{"compound": "CH₃CH₂I(ads) → CH₃CHI(ads) + H(ads) on Ru(0001) at an I precoverage of 4.9 nm⁻²", "system": "1.02 nm² cell", "method": "RPBE//rev-vdW-DF2", "remark": "the clean surface's value is doubtful", "TS energy shift, covered minus clean surface, gas-referenced [eV]": 1.97}
{"compound": "reaction Mo(C6H6)(CO)3* + O* → Mo(CO)3* + cyclo[CH(O)CHCHCHCHCH]* on Mo(110) precovered with 9.1 O per nm²", "system": "1.75 nm² cell", "method": "optB88-vdW//rev-vdW-DF2", "remark": "the same calculation in rev-vdW-DF2 missed its lab check on clean surfaces' barriers; the path's real top is probably higher; only an estimate, as no saddle converged; the clean surface's cell may differ in width; the clean surface's value is doubtful", "TS energy shift, covered minus clean surface, gas-referenced [eV]": 2.39}